SCAN run on CdLa₃O (Pm3̄m, No. 221) finished: mean atomic volume = 26.0 Å^3/atom